Simulation summary

With r2SCAN + T-matrix and Boltzmann transport, we obtain for Er on the Si site in 3C-silicon carbide (neutral, 1 unpaired electron) (remark: this method missed its lab check; leaves out scattering by the defect's spin or reorientation; may not be converged in the phonon mesh; rough, as it's largely extrapolated to long waves) a 300 K lattice thermal conductivity at a defect density of 1E21 cm-3 of 42.1 W/m-K.